Simulation summary

We ran DFT-r2SCAN on Sr3Zn4Al4 [I-43m] and found that its PDOS(E_F) of strontium 4d orbitals per eV per atom of Sr is 0.52, its PDOS(E_F) of zinc 3d orbitals per eV per atom of Zn is 0.012 and its PDOS(E_F) of aluminum 3p orbitals per eV per atom of Al is 0.35. When Re₂SCl₈ [C2/m] is calculated with r²SCAN+rVV10, the electric field gradient V_zz at Re is 20.9 ×10²¹ V/m², the electric field gradient asymmetry η at the rhenium nucleus is 0.74, the abs(C_Q) for Re is 981 MHz, the highest Re NQR frequency is 271 MHz, the electric field gradient V_zz at S is -6.99 ×10²¹ V/m² and the electric field gradient asymmetry η at the sulfur nucleus is 0.54. We ran r²SCAN shifted to the HSE06 gap on LiCuPa2S5 [Cmc21] and found that its refractive index at 589 nm for light polarized along a is 2.77, its index of refraction along b at a wavelength of 589 nm is 3.51 and its refractive index n_c at 589 nm is 3.34. When CsYSe4 [P4/nbm] is calculated with r²SCAN+rVV10 shifted to the HSE06 gap, the calculated offset of the absorption onset above the band gap is 1.21 eV, the threshold energy for direct absorption of 10 per micrometer is 2.76 eV, the direct optical absorption coefficient α at λ = 589 nm is 0.00 per μm and the ideal solar cell efficiency η (thickness L = 0.5 μm, direct absorption) is 5.8 %. We ran DFT-r2SCAN on Pt₇Sn₃ [C2/m] and found that its PDOS(E_F) of platinum 5d orbitals per eV per atom of Pt is 0.23, its PDOS(E_F) of tin 5s orbitals per eV per atom of Sn is 0.060 and its PDOS(E_F) of tin 5p orbitals per eV per atom of Sn is 0.12. We ran DFT-r2SCAN on CaGa₃CmO₇ [P2₁] and found that its calculated electronic band gap is 3.20 eV. We ran r²SCAN + SOC on CaAs2O6 [P-31m] and found that its r2SCAN gap with SOC is 4.49 eV. When VF₃·2H₂O [P2₁/c] is calculated with r²SCAN+U+rVV10, the bandgap pressure coefficient α_P is -12.2 meV/GPa, the calculated volumetric deformation potential of the energy gap is 0.35 eV, the calculated rate of change of the minimum vertical gap with the natural logarithm of volume is 0.49 eV, the d ln M/d ln V is 0.01 and the bulk modulus −V(∂P/∂V) is 29.0 GPa. When Ca₂ZnFeSi₄O₁₂ [C2] is calculated with r²SCAN+U, the DOS effective mass m_d* of the conduction band is 0.43 m₀, the CB effective density of states at room temperature is 7.1e+18 cm^-3, the energy difference from the first conduction band to the next with the same spin is 0.33 eV, the m*_DOS,h is 26 m₀, the VB effective density of states at room temperature is 3.3e+21 cm^-3 and the energy offset ΔE to the next same-spin valence band is 1.36 eV. When Cu₃Fe₂(SeO₃)₆ [P2₁/c] is calculated with r²SCAN+U, the electric field gradient V_zz at Fe is 2.53 ×10²¹ V/m² and the electric field gradient asymmetry η at the iron nucleus is 0.27. We ran DFT-r2SCAN on NiS [P63/m] and found that its reflectance (λ = 450 nm) is 55 %, its reflectance (λ = 550 nm) is 61 %, its reflectance (λ = 633 nm) is 60 % and its reflectance (λ = 650 nm) is 59 %. When H₃SI [R3m] is calculated with r²SCAN+rVV10, the H–S nearest-neighbor distance is 1.40 Å and the H–I nearest-neighbor distance is 2.43 Å. We ran r²SCAN+rVV10 on In₄Se₃S₂ [C2/m] and found that its absorption cross section per particle volume (C_abs/V) for a small sphere immersed in water, 400 to 700 nm is 7.9 μm²/μm³ and its absorption cross section per particle volume (C_abs/V) for a small sphere immersed in water, 700 to 1350 nm is 19 μm²/μm³. When CoPtGe [P21/m] is calculated with DFT-r2SCAN, the avg. spin mag. moment per Co (own + induced) is 1.43 μ_B. When KCdBr₂Cl [P2₁/m] is calculated with r²SCAN+rVV10, the electric field gradient V_zz at K is -1.29 ×10²¹ V/m², the electric field gradient asymmetry η at the potassium nucleus is 0.71, the abs(C_Q) for K is 1.89 MHz, the highest K NQR frequency is 1.02 MHz, the electric field gradient V_zz at Cd is -5.98 ×10²¹ V/m² and the electric field gradient asymmetry η at the cadmium nucleus is 0.60. We ran DFT-r2SCAN on Hf4BCS2 [P2/m] and found that its electric field gradient V_zz at B is 0.11 ×10²¹ V/m², its electric field gradient asymmetry η at the boron nucleus is 0.23, its abs(C_Q) for B is 0.107 MHz, its highest B NQR frequency is 0.054 MHz, its electric field gradient V_zz at C is 0.34 ×10²¹ V/m² and its electric field gradient asymmetry η at the carbon nucleus is 0.58. When SmMnSi₂ [Cmcm] is calculated with DFT-r2SCAN, the maximum sphere-projected spin moment m_s without 4f moments is 3.10 μ_B. We ran DFT-r2SCAN on Sc₆PtSe₂ [P6̄2m] and found that its plasma energy is 2.23 eV, its Fermi-surface rms average of v_F is 1.92 ×10⁵ m/s, its ρ·λ is 21.8 ×10⁻¹⁶ Ω m², its minimum plasma frequency is 1.35 eV, its maximum Drude plasma frequency is 3.35 eV and its ρλ product along the best axis is 10.3 ×10⁻¹⁶ Ω m². We ran DFT-r2SCAN on Nb₂Al₃ [Fdd2] and found that its single-crystal elastic constant C44 is 87.4 GPa, its single-crystal elastic constant C55 is 97.6 GPa and its single-crystal elastic constant C66 is 77.0 GPa. When Na₄Mn₂O₅ [Fddd] is calculated with r²SCAN+U, the energy offset ΔE to the next same-spin valence band is 0.00 eV. When CaCo2SiB [I4mm] is calculated with DFT-r2SCAN, the absorption cross section per particle volume (C_abs/V) for a small sphere immersed in water, 400 to 700 nm is 17 μm²/μm³ and the absorption cross section per particle volume (C_abs/V) for a small sphere immersed in water, 700 to 1350 nm is 8.1 μm²/μm³. When BSeS [P1̄] is calculated with r²SCAN+rVV10, the single-crystal elastic constant C11 is 21.2 GPa, the single-crystal elastic constant C12 is 2.2 GPa, the single-crystal elastic constant C13 is 18.4 GPa, the single-crystal elastic constant C22 is 24.8 GPa, the single-crystal elastic constant C23 is 1.8 GPa and the single-crystal elastic constant C33 is 88.5 GPa. We ran r²SCAN+U on K3InNp2O9 [P-3m1] and found that its Np–O nearest-neighbor distance is 2.01 Å, its In–O nearest-neighbor distance is 2.17 Å and its K–O nearest-neighbor distance is 2.94 Å. When TaMoMn4 [F-43m] is calculated with DFT-r2SCAN, the Ta 5d orbital occupancy per atom is 4.1, the DOS-weighted average of E − E_F over occupied Ta 5d states is -2.19 eV, the Mo 4d orbital occupancy per atom is 5.5, the DOS-weighted average of E − E_F over occupied Mo 4d states is -2.02 eV, the Mn 3d orbital occupancy per atom is 5.7 and the DOS-weighted average of E − E_F over occupied Mn 3d states is -2.92 eV.